Simulation summary

Formula & System & Method & Remark & Zn 1s BE shift (initial state only) vs. mean Zn BE of the defect-free film [eV] & Zn 1s binding energy shift in the initial-state approximation, relative to the same atom without the defect [eV] \\
\hline
a-InGaZnO$_4$ model prepared by cooling at 3 K/ps & Zn atom (neighbours O at 1.96, 2.09 and 2.18 Å; H at 1.54 Å; nearest metal Ga at 3.07 Å; 1.54 Å from the defect) at interstitial H (charge -1; as H on metal; nearest metals Zn at 1.5 Å, Ga at 2.5 Å, Ga at 2.7 Å, In at 2.9 Å and Ga at 3.0 Å) & DFT (r2SCAN) & not checked against measurements; a learned potential made the glass; usually not the lowest form at this charge; includes a lasting rearrangement of the glass; without the cell's charged background, about 0.2 eV higher per unit of positive charge; with the core hole its sign may differ & 0.42 & 0.04 \\